According to r²SCAN, extra O atom at an interstitial site near the amorphous La2O3/amorphous SiO2 interface (d = 3.2 Å from interface 1 into a-La2O3, first shell: 4 La / 1 O (charge +2), 4 La (charge -2)) (remark: one site in one model; shallow levels aren't counted; includes a wider rearrangement of the stack; the defect moves or rebonds away from this site; its depth differs with its charge) has a lowest-formation-energy charge state with the Fermi level at the valence band edge of amorphous La2O3 of 2 e and a q at E_F = E_CBM of amorphous La2O3 of -2 e.